Calculated properties

| crystal | symmetry | theory | electron band mass [m_e] |
|---|---|---|---|
| kawazulite (Bi<sub>2</sub>Te<sub>2</sub>Se) | - | HSE06 with spin-orbit coupling where it matters | 0.22 |
| chalcopyrite MgSnAs<sub>2</sub> | I-42d, tetragonal | HSE06 with spin-orbit coupling where it matters, over all directions | 0.10 |
| Mg3SeS2 | Cc | r²SCAN | 0.26 |
| BaBi2O4 | C2/m | HSE06 with spin-orbit coupling where it matters | 0.49 |
| monoclinic ordered Ga<sub>0.5</sub>Al<sub>0.5</sub>Cl<sub>2</sub> | P2<sub>1</sub>/c, monoclinic | r²SCAN | 1.66 |
| YTa3O9 | P21/m | r2SCAN, without spin-orbit coupling, over all directions | 1.03 |
| Ca3WO6 | P21/c | r²SCAN | 1.32 |
| orthorhombic Cd<sub>2</sub>ZnO<sub>3</sub> | Imm2, orthorhombic | HSE06 with spin-orbit coupling where it matters, over all directions | 0.19 |